First-principles data

Cs4Na2Li2TeSe3 (Fmm2, No. 42) / optB88-vdW (remark: doubtful: it includes the strain energy of another functional's geometry) / energy of mixing ΔE_mix (reference states: Cs2NaLiTe2 and Cs2NaLiSe2, both in space group P-4m2) 8.251 meV/atom